Computed values

crystal, space group, system, functional, remark, result
La2NbAsO8, I-4m2, "(100) biaxial strain, ε_∥ = +2%, ε_⊥ = 0", BEEF-vdW, -, elastic strain energy 9.741 meV atom⁻¹; mean in-plane normal stress in the tension-positive convention 4.864 GPa
InAl6N7, R3m, "under uniaxial strain of +1% in the [0001] direction, other dimensions fixed", PBEsol, -, elastic strain energy 1.430 meV atom⁻¹; uniaxial stress (tension positive) 4.086 GPa
Li5HF4, R-3m, +1% biaxial strain in the (0001) plane, PBEsol, -, elastic strain energy 0.780 meV atom⁻¹; mean in-plane normal stress in the tension-positive convention 1.523 GPa
Pb5Se4Te, C2/m, +0.75% uniaxial strain along [001], r²SCAN, -, elastic strain energy 0.246 meV atom⁻¹; uniaxial stress (tension positive) 0.347 GPa
Ni5AuSn6, R-3, "biaxial ε_∥ = -0.75%, (0001) plane", SevenNet-l3i5 (machine-learned potential), -, elastic strain energy 0.992 meV atom⁻¹; mean in-plane normal stress in the tension-positive convention -1.152 GPa
tetragonal Pt2Si, -, "ε_[001] = -2%, uniaxial", MACE-MPA-0 (machine-learned potential), doubtful, elastic strain energy 2.817 meV atom⁻¹; uniaxial stress (tension positive) -3.138 GPa
GaN, -, "biaxial ε_∥ = +1%, (10-10) plane", GFN1-xTB (tight binding), -, elastic strain energy 1.591 meV atom⁻¹; mean in-plane normal stress in the tension-positive convention 1.947 GPa
SrPb3S4, R-3m, "ε_[1-100] = -0.5%, uniaxial", r²SCAN, -, elastic strain energy 0.139 meV atom⁻¹; uniaxial stress (tension positive) -0.327 GPa
GaAl3N4, P3m1, +0.75% uniaxial strain along [0001], CHGNet 0.3.0 (machine-learned potential), -, elastic strain energy 0.453 meV atom⁻¹; uniaxial stress (tension positive) 1.815 GPa
K3VO4, I-42m, "(001) biaxial strain, ε_∥ = +2%, ε_⊥ = 0", PET-OMat-S (machine-learned potential), -, elastic strain energy 3.495 meV atom⁻¹; mean in-plane normal stress in the tension-positive convention 1.276 GPa
ZnIn2SnO6, R3, "ε_[0001] = +2.4%, uniaxial", PBEsol, -, elastic strain energy 3.403 meV atom⁻¹; uniaxial stress (tension positive) 3.800 GPa
Cu2Au2Ag, C2/c, "+1.5% biaxial strain in the (001) plane, other dimensions held", EAM (force field), -, elastic strain energy 6.369 meV atom⁻¹; mean in-plane normal stress in the tension-positive convention 4.339 GPa